Simulation summary

formula & case & method & remark & ⁶⁹Ga Fermi-contact hyperfine constant [MHz] & ⁶⁹Ga hyperfine tensor principal component with the smallest absolute value [MHz] & intermediate-magnitude principal value of the ⁶⁹Ga hyperfine tensor [MHz] & largest-magnitude ⁶⁹Ga A-tensor principal component [MHz] \\
\hline
Ga-Zn-O in the amorphous phase (Ga:Zn at. ratio 5:1) & Ga atom (neighbours O at 1.82, 1.83, 1.86 and 1.89 Å; nearest metal Ga at 2.90 Å; 4.24 Å from the defect) at an O vacancy with one H 2.5 Å away (charge 0; as H on metal; the missing O was bonded to 2 Ga and 1 Zn; the metals nearest to the vacant site are Ga at 1.7 Å, Ga at 1.8 Å, Zn at 2.4 Å, Ga at 2.9 Å and Ga at 3.1 Å) & DFT-r2SCAN & not checked against measurements; a learned potential made the glass; this method's Ga and In couplings were 30 to 70% too small in two measured radicals; the isotropic part lacks core polarization; this form is never the stable one in HSE06 & 23.7 & 21.6 & 22.3 & 27.2 \\